## Ba6SbP5 (space group P31m, #157)
PET-OMat-S (machine-learned potential) results
bulk modulus: 32 GPa

## MgZrPd2 (space group P6_3/mmc, #194)
HSE06 results
volume: 18 Å³/atom

## ZnCd7SeTe7 (space group Pmm2, #25)
PBEsol results
hole mass (harmonic mean over directions): 0.137 m_e

## Hf2Co3Ge (space group P63/mmc)
WC results
density of states within about 0.4 eV of the Fermi level: 0.898 states/eV per atom